We ran PBEsol on r²SCAN+rVV10 geometries on an isolated slab with 6 metal-atom layers built from bulk P21/c HfO2 in the (001) orientation (2×1, no adsorbates, 2 In_Hf + 1 V_O / 53 Å², dopants in the outermost cation layer) (remark: not checked against measurements) and found that its solution energy per In, taking up bixbyite In2O3 and giving off monoclinic HfO2 is -0.020 eV per In and its doping-induced shift of the dopant-side vacuum level relative to the far-side vacuum level is -0.06 eV.

We ran r²SCAN on r²SCAN+rVV10 geometries on an unsupported ultrathin film of alpha-phase Al2O3 (corundum, R-3c) consisting of 7 cation layers parallel to (0001) (indexed with a 4.8 × 4.8 × 13.0 Å unit cell, 2×2 lateral cell, unpassivated faces, 1 In at Al sites per 78 Å² cell, dopants in the innermost layers) (remark: not checked against measurements) and found that its solution energy (taking up bixbyite In2O3 and giving off corundum) is 1.493 eV per In and its absolute difference in vacuum-level step between the doped and undoped films is 0.21 eV.

We ran one-shot HSE06 on r²SCAN+rVV10 orbitals and geometries on a free-standing (100) slab of polar orthorhombic (Pca21) ZrO2 with 6 cation layers (polar c axis, 1×2 surface cell (51 Å²), unpassivated, 2 In_Zr + 1 V_O per cell, In in the subsurface (second) cation layer) (remark: not checked against measurements) and found that its solution energy per In, taking up bixbyite In2O3 and giving off monoclinic ZrO2 is 0.664 eV per In.